Simulation summary

When Bi4Ti3O12 (C2/m) is calculated with HSE06 hybrid DFT, the theoretical E_g (direct) is 4.03 eV, the theoretical band gap in the presence of spin-orbit coupling is 2.83 eV and the theoretical minimum vertical band gap in the presence of SOC is 3.58 eV. Measurements on Bi4Ti3O12 (phase not stated) find a band gap of 3.1 eV.
When KFeTi2O6 (C2/c) is calculated with r²SCAN+U, the NN Ti–O separation is 1.80 Å, the NN Fe–O separation is 1.86 Å and the NN K–O separation is 2.71 Å.